First-principles data

vacancy-compensated La-doped ZrO2 (monoclinic, P21/c) with 6.25% La on cation sites and 1.56% vacancies on O sites, cell and ions relaxed to zero stress, single Zr30La2O63 SQS cell | DFT-PBEsol | mean static dielectric constant at fixed strain 21.5 | minimum principal value of the static relative permittivity tensor at fixed strain 17.8 | median principal value of the static relative permittivity tensor, constant strain 22.6 | largest principal low-frequency dielectric constant, clamped (fixed strain) 24.1
polar orthorhombic (Pca21) Hf0.5Zr0.5O2 with Ti on 12.5% of the cation sites, (111) epitaxial film, 0% biaxial strain, alloy modeled by one Hf14Zr14Ti4O64 SQS | r²SCAN+rVV10 (remark: not checked against measurements) | mean static dielectric constant at fixed strain 27.7 | out-of-plane static dielectric constant at fixed strain 26.7 | mean electronic dielectric constant 5.14 | static dielectric constant along the long a axis at fixed strain 22.9 | clamped static relative permittivity along b 29.8 | static dielectric constant along the polar c axis at fixed strain 30.3
anatase TiO2 with 2 La for Ti and 1 O vacancy in 12 formula units, lowest arrangement found, stress-free, space group P1, the ideal anatase cell's axes a ≤ b, single domain at 0 K and fixed strain | DFT (LDA) (remark: the same calculation in r2SCAN+rVV10 missed its lab check; the anatase cell is partly reconstructed) | mean static relative permittivity 25.3 | static dielectric constant along a 28.0 | zero-frequency dielectric constant for E ∥ b 26.0 | static dielectric tensor component εcc 21.8
iron-doped tetragonal ZrO2 (space group P42/nmc) with Fe on 18.8% of its cation sites and compensating vacancies on 4.69% of its O sites, cell and ions relaxed to zero stress, single Zr26Fe6O61 SQS cell | DFT-HSE06 (remark: the same calculation in r2SCAN+rVV10 missed its lab check; the tetragonal cell is distorted, and is tetragonal only on average) | mean static dielectric constant at fixed strain 33.9 | minimum principal value of the static relative permittivity tensor at fixed strain 24.7 | median principal value of the static relative permittivity tensor, constant strain 34.7 | largest principal low-frequency dielectric constant, clamped (fixed strain) 42.3
polar Pca2₁ phase of ZrO2 with 6.25 cat.% Sr and compensating vacancies on 3.12% of O sites, (001) epitaxial film, -2% biaxial strain, alloy modeled by one Zr30Sr2O62 SQS | r²SCAN+rVV10 (remark: not checked against measurements) | mean static dielectric constant at fixed strain 24.0 | out-of-plane static dielectric constant at fixed strain 28.3 | mean electronic dielectric constant 4.94 | static dielectric constant along the long a axis at fixed strain 20.6 | clamped static relative permittivity along b 23.2 | static dielectric constant along the polar c axis at fixed strain 28.3
perovskite SrTiO3 with 1 Ca substituting for Ti and 1 O vacancy per 8 formula units, lowest-energy config. found, stress = 0, SG P1, pseudocubic a ≤ b ≤ c, single domain, 0 K, const. strain | r²SCAN+rVV10 with PBEsol's Born charges and ε∞ (remark: this method missed its lab check; a very soft mode makes the permittivity uncertain along one axis; the cell is polar, so this may be a frozen ferroelectric's response; omits the quantum motion that keeps real SrTiO3 non-polar) | mean static relative permittivity 93.4 | static dielectric constant along a 64.6 | zero-frequency dielectric constant for E ∥ b 135 | static dielectric tensor component εcc 81.1
ZrO2 with the monoclinic P21/c structure and dual cation substitution by Y (12.5%) and Mo (6.25%), cell and ions relaxed to zero stress, single Zr26Y4Mo2O64 SQS cell | DFT-r2SCAN | mean static dielectric constant at fixed strain 21.7 | minimum principal value of the static relative permittivity tensor at fixed strain 17.1 | median principal value of the static relative permittivity tensor, constant strain 22.9 | largest principal low-frequency dielectric constant, clamped (fixed strain) 25.0
polar orthorhombic (Pca21) Hf0.75Zr0.25O2 with La on 6.25% of the cation sites and compensating vacancies on 1.56% of the O sites, stress-free, one quasi-random Hf23Zr7La2O63 cell | DFT-HSE06 | mean static dielectric constant at fixed strain 22.7 | static dielectric constant along the long a axis at fixed strain 20.2 | clamped static relative permittivity along b 23.8 | static dielectric constant along the polar c axis at fixed strain 24.2
Ti-doped monoclinic HfO2 (P21/c) with 12.5% of cation sites substituted, lattice-matched to the polar phase's (001) plane under 0% biaxial strain, own minimum-energy orientation, cation disorder from a single Hf28Ti4O64 SQS | DFT (LDA) (remark: not checked against measurements) | mean static dielectric constant at fixed strain 19.7 | out-of-plane static permittivity at fixed strain, long axis along the film normal and twofold axis in plane 15.7 | mean electronic dielectric constant 5.31 | minimum principal value of the static relative permittivity tensor at fixed strain 15.3 | median principal value of the static relative permittivity tensor, constant strain 21.4 | largest principal low-frequency dielectric constant, clamped (fixed strain) 22.3
Hf-doped Sr2TiO4 (Ruddlesden-Popper phase, 2 Ti replaced per 4 formula units), lowest arrangement found, stress-free, space group P21/c, the ideal Ruddlesden-Popper cell's axes a ≤ b, single domain at 0 K and fixed strain | DFT-PBEsol (remark: the same calculation in r2SCAN+rVV10 missed its lab check) | mean static relative permittivity 31.5 | static dielectric constant along a 38.1 | zero-frequency dielectric constant for E ∥ b 38.1 | static dielectric tensor component εcc 18.3
tetragonal (P42/nmc) Hf0.5Zr0.5O2 with Sc on 12.5% of the cation sites and compensating vacancies on 3.12% of the O sites, clamped to the polar phase's (111) plane at +2% biaxial strain, in its own lowest orientation, one quasi-random Hf14Zr14Sc4O62 cell | DFT (LDA) (remark: the same calculation in r2SCAN+rVV10 missed its lab check; the tetragonal cell is distorted, and is tetragonal only on average) | mean static dielectric constant at fixed strain 29.0 | strain-clamped static relative permittivity normal to the film, c axis at about 55° to the normal 25.2 | minimum principal value of the static relative permittivity tensor at fixed strain 22.0 | median principal value of the static relative permittivity tensor, constant strain 29.6 | largest principal low-frequency dielectric constant, clamped (fixed strain) 35.2
monoclinic (P21/c) ZrO2 with Ga on 6.25% of the cation sites and Ta on 6.25% of the cation sites, stress-free, one quasi-random Zr28Ga2Ta2O64 cell | r²SCAN+rVV10 | mean static dielectric constant at fixed strain 20.2 | minimum principal value of the static relative permittivity tensor at fixed strain 16.6 | median principal value of the static relative permittivity tensor, constant strain 21.2 | largest principal low-frequency dielectric constant, clamped (fixed strain) 22.8
beryllium-doped tetragonal Hf0.5Zr0.5O2 (space group P42/nmc) with Be on 3.12% of its cation sites and compensating vacancies on 1.56% of its O sites, lattice-matched to the polar phase's (001) plane under -2% biaxial strain, own minimum-energy orientation, cation disorder from a single Zr16Hf15BeO63 SQS | DFT (LDA) (remark: the same calculation in r2SCAN+rVV10 missed its lab check) | mean static dielectric constant at fixed strain 36.7 | clamped static out-of-plane κ for a fourfold axis lying in the film plane 48.7 | minimum principal value of the static relative permittivity tensor at fixed strain 20.5 | median principal value of the static relative permittivity tensor, constant strain 40.6 | largest principal low-frequency dielectric constant, clamped (fixed strain) 48.9
monoclinic (P21/c) ZrO2 with Ca on 6.25% of the cation sites and compensating vacancies on 3.12% of the O sites, clamped to the polar phase's (111) plane at +2% biaxial strain, in its own lowest orientation, one quasi-random Zr30Ca2O62 cell | DFT-r2SCAN (remark: not checked against measurements) | mean static dielectric constant at fixed strain 21.3 | out-of-plane static permittivity at fixed strain, long axis about 55° and twofold axis about 55° from the film normal, with the normal inside the obtuse monoclinic angle 21.6 | mean electronic dielectric constant 4.85 | minimum principal value of the static relative permittivity tensor at fixed strain 18.3 | median principal value of the static relative permittivity tensor, constant strain 22.2 | largest principal low-frequency dielectric constant, clamped (fixed strain) 23.3
TiO2:N,H (rutile, 1 N_O + 1 H_i in 16 f.u.), minimum-energy arrangement among those tried, cell and ions relaxed to zero stress, Cm, a ≤ b along the undistorted rutile axes, single-domain state, fixed cell, 0 K | DFT-PBEsol (remark: the same calculation in r2SCAN+rVV10 missed its lab check; the rutile cell can't hold a distortion that may lower it; the cell is polar, so this may be a frozen ferroelectric's response; undoped rutile TiO2 comes out much too soft) | mean static relative permittivity 307 | static dielectric constant along a 198 | zero-frequency dielectric constant for E ∥ b 231 | static dielectric tensor component εcc 492
polar Pca2₁ phase of ZrO2 with 3.12 cat.% Mg and compensating vacancies on 1.56% of O sites, (001) epitaxial film, -3% biaxial strain, alloy modeled by one Zr31MgO63 SQS | DFT-PBEsol (remark: not checked against measurements) | mean static dielectric constant at fixed strain 24.5 | out-of-plane static dielectric constant at fixed strain 28.5 | mean electronic dielectric constant 5.45 | static dielectric constant along the long a axis at fixed strain 20.4 | clamped static relative permittivity along b 24.7 | static dielectric constant along the polar c axis at fixed strain 28.5